Simulation summary

O substituting for C close to the interface of SiO2 with the polar 4H-SiC surfaces, distance from interface 1 4.2 Å, within 4H-SiC, (0001) Si-face in contact with SiO2 | HISS (remark: one site in one model; shallow levels aren't counted) | stable charge with the Fermi level at the VBM of 4H-SiC 2 e | stable charge with the Fermi level at the CBM of 4H-SiC 0.00 e
C dangling bond (backed by three Si) with added OH near the interface of Al2O3 on 4H-SiC(0001), distance from interface 2 1.0 Å, within 4H-SiC, (000-1) C-face in contact with Al2O3 | HISS (remark: one site in one model; shallow levels aren't counted; a lower structure may be missing; includes a wider rearrangement of the stack; involves a charge that breaks a bond of the interface's own; the carrier is trapped on other atoms nearby; its depth differs with its charge) | stable charge with the Fermi level at the VBM of 4H-SiC 0.00 e | stable charge with the Fermi level at the CBM of 4H-SiC -2 e